## orthorhombic IrCuN4 in Cmmm
PBEsol+SOC results
density of states within about 0.2 eV of the Fermi energy: 0.674 states/eV per atom